Tb3Ni4Cd2 in Immm by r²SCAN -> density 8.99 g/cm³, energy above competing phases 20 meV/atom, states at Fermi level 0.73 per eV per atom